DFT results

DFT (LDA) predicts that PtTe₄V [C2/m] has a density of states within about 0.2 eV of the Fermi level of 0.616 states/eV per atom, a spin polarisation near the Fermi level of 26.52 % and a largest spin moment on one atom of 1.265 μB.
MEAM (force field) predicts that rock-salt TiC [Fm-3m] (-1% uniaxial strain along [001]) (remark: without LO-TO splitting) has a highest zone-center phonon of 712 cm⁻¹.
DFT (r2SCAN) gives tetragonal BaO₃Ti [P4mm] (under uniaxial strain of +1% in the [100] direction, other dimensions fixed) a computed smallest direct gap of 2.622 eV. In experiments on unstrained BaO3Ti (P4mm), the smallest direct gap is 3.05 eV (298 K, optical absorption).
r²SCAN+rVV10 predicts that Zn2GaAl3O8 [Cm] has an electron effective mass of 0.32 electron masses.